At the DFT (r2SCAN) level, RuCo3Si8 [#166] (at a pressure of 4 GPa) shows a unit cell dimension a of 3.730 Å, a c of 38.29 Å, a crystallographic density Dx of 5.426 g/cm3 and an average nearest-neighbor distance ⟨dNN⟩ of 2.276 Å.
According to DFT-PBEsol, Ba2CuMoSe6 [I4/m] has a unit cell dimension a of 6.434 Å, a c of 12.18 Å, a crystallographic density Dx of 5.981 g/cm3 and an average nearest-neighbor distance ⟨dNN⟩ of 2.638 Å.
According to DFT (r2SCAN), Al5P4As [I-4] (-1.2% uniaxial strain along [001]) has a unit cell dimension a of 8.751 Å, a c of 5.442 Å, a crystallographic density Dx of 2.659 g/cm3, an average nearest-neighbor distance ⟨dNN⟩ of 2.375 Å, a min. Al–1NN distance of 2.367 Å and a d_max from Al to its first coordination shell of 2.440 Å.
At the DFT-PBE level, Ge3Sn3N8 [#6] (uniaxial strain ∥ [001]: +1%) shows a unit cell dimension a of 8.483 Å, a unit cell dimension b of 3.284 Å, a c of 8.625 Å, a crystallographic density Dx of 5.456 g/cm3, an average nearest-neighbor distance ⟨dNN⟩ of 1.915 Å and a min. N–1NN distance of 1.858 Å.
At the DFT (LDA) level, Hf2W2N5 [C2/m] (+4.5% biaxial strain in the (001) plane) shows a unit cell dimension a of 10.01 Å, a unit cell dimension b of 4.422 Å, a c of 6.768 Å, a crystallographic density Dx of 12.57 g/cm3, an average nearest-neighbor distance ⟨dNN⟩ of 2.097 Å and a min. N–1NN distance of 2.016 Å.
According to PBE+D3(BJ), NbWS3Se [P3m1] has a unit cell dimension a of 3.258 Å, a c of 12.12 Å, a crystallographic density Dx of 6.736 g/cm3 and an average nearest-neighbor distance ⟨dNN⟩ of 2.457 Å.
At the DFT (r2SCAN) level, Ga6P2As3Sb [#8] shows a unit cell dimension a of 14.89 Å, a unit cell dimension b of 3.998 Å, a c of 9.566 Å, a crystallographic density Dx of 5.014 g/cm3, an average nearest-neighbor distance ⟨dNN⟩ of 2.419 Å and a β angle of the conventional unit cell of 105.9 °.
According to DFT-PBE, MoRe [Cmm2] (at 6 GPa) has a unit cell dimension a of 3.116 Å, a unit cell dimension b of 4.399 Å, a c of 13.24 Å, a crystallographic density Dx of 15.49 g/cm3, an average nearest-neighbor distance ⟨dNN⟩ of 2.693 Å and a min. Mo–1NN distance of 2.695 Å.
At the DFT-PBEsol level, HfTiSi2 [#31] (uniaxial strain ∥ [100]: +2%) shows a unit cell dimension a of 3.761 Å, a unit cell dimension b of 6.584 Å, a c of 5.086 Å, a crystallographic density Dx of 7.451 g/cm3, an average nearest-neighbor distance ⟨dNN⟩ of 2.530 Å and a min. Hf–1NN distance of 2.656 Å.
At the DFT-PBEsol level, CdZn3Se3Te [#8] (uniaxial strain ∥ [010]: -1.2%) shows a unit cell dimension a of 15.45 Å, a unit cell dimension b of 4.068 Å, a c of 7.194 Å, a crystallographic density Dx of 5.582 g/cm3, an average nearest-neighbor distance ⟨dNN⟩ of 2.500 Å and a min. Se–1NN distance of 2.458 Å.
At the r²SCAN+D3(BJ) level, TaSnPt2Te8 [#10] shows a unit cell dimension a of 5.900 Å, a unit cell dimension b of 8.204 Å, a c of 6.909 Å, a crystallographic density Dx of 8.493 g/cm3, an average nearest-neighbor distance ⟨dNN⟩ of 2.753 Å and a β angle of the conventional unit cell of 90.12 °.
At the r²SCAN+D3(BJ) level, HfSnS4 [#164] (uniaxial strain ∥ [11-20]: +0.8%) shows a unit cell dimension a of 3.641 Å, a c of 11.79 Å, a crystallographic density Dx of 5.195 g/cm3, an average nearest-neighbor distance ⟨dNN⟩ of 2.547 Å, a min. S–1NN distance of 2.536 Å and a d_max from S to its first coordination shell of 2.570 Å.